{"compound": "Mo(110), with half a layer of O in threefold hollows (2×1)", "system": "band of the N-N stretch of NH2 bonded to Mo and N (mixed with the wag of NH2 bonded to Mo and N; one mode per cell) at the reacting site after the step N2H4 → NHNH2* + H* (N2H4 dissociates at a bond to H), 1.1 nm² cell", "method": "r2SCAN+rVV10", "remark": "not checked against measurements; the product may have lower forms", "infrared intensity per cell for polarization perpendicular to the surface [km/mol]": 11}
{"compound": "α-cristobalite SiO2(101) with 4.9 single silanols per nm²", "system": "band of the antisymmetric C-H stretch of CH3 bonded to O (2 modes per cell) at the reacting site after the step O-H* + SiMe3(OMe) → O-SiMe2(OMe)* + CH4, 1.6 nm² cell", "method": "DFT-PBEsol", "remark": "not checked against measurements; the product may have lower forms; rough, from few k-points", "absolute IR intensity A per cell (E ∥ surface, both directions summed) [km/mol]": 21}
{"compound": "(2×2)-O/Ru(0001), 0.25 ML in hcp hollow sites", "system": "band of the skeletal bend at CH bonded to two C and Pt (mixed with the skeletal bend at C bonded to three C and Pt; the lower in wavenumber of 2 such; one mode per cell) at the reacting site after the step Pt(MeCp)Me3 → Pt(MeCp)Me2* + Me*, 1.0 nm² supercell", "method": "rev-vdW-DF2", "remark": "not checked against measurements; the product may have lower forms", "infrared intensity per cell for polarization perpendicular to the surface [km/mol]": 3.8}
{"compound": "hydrogen-terminated silicon (100)-(2×1) with one hydrogen atom at each end of every dimer", "system": "band of the bend of SiH bonded to three Si (the higher in wavenumber of 2 such; one mode per cell) at the reacting site after the step Si-H* + Ir(acac)3 → Si-Ir(acac)2* + Hacac, 1.2 nm² supercell", "method": "rev-vdW-DF2", "remark": "not checked against measurements; the product may have lower forms", "infrared intensity per cell for polarization perpendicular to the surface [km/mol]": 0.0}
{"compound": "OH-terminated α-Al2O3(1-102) with 4.1 terminal OH nm⁻² and 4.1 bridging OH nm⁻²", "system": "band of the Al-O stretch of OH bonded to Al (one mode per cell) at the reacting site before the step O-H* + SiMe3(NMe2) → O-SiMe3* + HNMe2, 1.2 nm² supercell", "method": "DFT-PBEsol", "remark": "not checked against measurements", "infrared intensity per cell for polarization perpendicular to the surface [km/mol]": 22}
{"compound": "bare (111)-oriented Rh", "system": "band of the skeletal bend at N bonded to two C and two Rh (mixed with the skeletal bend at Rh bonded to N and 9 Rh; the lower in wavenumber of 2 such; one mode per cell) at the reacting site before the step NMe2* + H* → HNMe2 (earlier: HNMe2 dissociates at a bond to H), 1.0 nm² supercell", "method": "DFT-PBEsol", "remark": "not checked against measurements", "infrared intensity per cell for polarization perpendicular to the surface [km/mol]": 0.0}
{"compound": "2×1-reconstructed (100) face of germanium with each row consisting of identically oriented SH–Ge–Ge–H dimers", "system": "band of the skeletal bend at Hf bonded to three N and S (mixed with the skeletal bend at N bonded to two C and Hf; torsion of CH3 bonded to N; one mode per cell) at the reacting site after the step S-H* + Hf(NMe2)4 → S-Hf(NMe2)3* + HNMe2, 1.3 nm² supercell", "method": "rev-vdW-DF2", "remark": "not checked against measurements; the product may have lower forms", "infrared intensity per cell for polarization perpendicular to the surface [km/mol]": 16}
{"compound": "amorphous InGaZnO4 with 6.9 OH per nm²", "system": "band of the Al-Cl stretch of Cl bonded to Al (one mode per cell) at the reacting site before the step O-AlCl2* + H2O → O-AlCl(OH)* + HCl (earlier: AlCl3 monomer binds at O-H and loses Cl as HCl), 1.2 nm² cell", "method": "rev-vdW-DF2", "remark": "not checked against measurements; one small patch, and a learned potential made the glass", "infrared intensity per cell for polarization perpendicular to the surface [km/mol]": 44}
{"compound": "bare (111)-oriented Ir", "system": "band of the bend of CH bonded to two C and Pt (mixed with the bend of CH bonded to two C and Ir; the 4th highest in wavenumber of 4 such; one mode per cell) at the reacting site after the step Pt(MeCp)Me3 → Pt(MeCp)Me2* + Me*, 1.0 nm² supercell", "method": "DFT-PBEsol", "remark": "not checked against measurements; other bonds also changed, which the equation doesn't show; the product may have lower forms", "infrared intensity per cell for polarization perpendicular to the surface [km/mol]": 1.0}
{"compound": "adsorbate-free monoclinic HfO2(-111)", "system": "band of the C-H stretch of CH3 bonded to Si (one mode per cell) at the reacting site after the step SiMe3Cl → SiMe3* + Cl*, 1.3 nm² supercell", "method": "rev-vdW-DF2", "remark": "not checked against measurements; the product may have lower forms", "infrared intensity per cell for polarization perpendicular to the surface [km/mol]": 5.0}
{"compound": "β-Si3N4(0001) surface terminated with 6.0 NH2 and 6.0 NH per nm²", "system": "band of the N-C stretch of CH3 bonded to N (mixed with the N-C stretch of CH2 bonded to C and N; C-C stretch of CH3 bonded to C; the higher in wavenumber of 2 such; one mode per cell) at the reacting site before the step N-Hf(NH2)(NEtMe)2* + NH3 → N-Hf(NH2)2(NEtMe)* + HNEtMe (earlier: Hf(NEtMe)4 binds at N-H and loses NEtMe as HNEtMe, then NH3 replaces the grafted group's NEtMe with NH2, releasing HNEtMe), 1.5 nm² supercell", "method": "r2SCAN+rVV10", "remark": "not checked against measurements", "infrared intensity per cell for polarization perpendicular to the surface [km/mol]": 1.4}
{"compound": "OH/H2O-terminated AlN(0001) (3:1 ratio, all surface Al atoms capped)", "system": "band of the Al-O stretch of OH2 bonded to Al (mixed with the motion of the slab's own bonds; 3 modes per cell), 1.0 nm² supercell", "method": "DFT-PBEsol", "remark": "not checked against measurements; the slab has an unscreened polarization field; rough, from few k-points", "absolute IR intensity A per cell (E ∥ surface, both directions summed) [km/mol]": 39}
{"compound": "zincblende ZnS(110) surface with one H2S adsorbed per surface Zn atom and 1/3 of the molecules dissociated to SH + H", "system": "band of the less bonded S-H stretch of hydrogen-bonded SH2 bonded to Zn (one mode per cell) at the reacting site before the step S-H* + HfCl4 → S-HfCl3* + HCl, 1.2 nm² supercell", "method": "rev-vdW-DF2", "remark": "not checked against measurements", "infrared intensity per cell for polarization perpendicular to the surface [km/mol]": 0.7}